We ran PET-OMat-S (machine-learned potential) on Hf2TiSi2 [C2/m] and found that its enthalpy of formation is -0.69 eV/atom.
We ran DFT-PBEsol on Na2Li2MoO4 [C2/m] and found that its enthalpy of formation is -1.77 eV/atom.
When TiNi<sub>5</sub> [#194] is calculated with TM (remark: doubtful: it includes the strain energy of another functional's geometry), the enthalpy of formation is -0.16 eV/atom.
We ran r2SCAN+D3(BJ) on ordered Ge<sub>2</sub>Si<sub>2</sub>H<sub>3</sub>Cl<sub>5</sub> [#2] and found that its enthalpy of formation is -0.70 eV/atom.